Computed values

compound	case	functional	remark	(-/3-) transition level above the valence band [eV]
B-O5Ta2	Pb_Ta defect	G0W0 from r2SCAN + r2SCAN relaxation energies	spin-orbit coupling matters here, and is left out; the host's gap is unsure; the carriers probably lie mostly on the host's atoms; not converged with the cell's size; not checked against measurements	3.26